BiS2 in C2/m, no. 12; r²SCAN+rVV10; mean atomic volume 24 Å³ per atom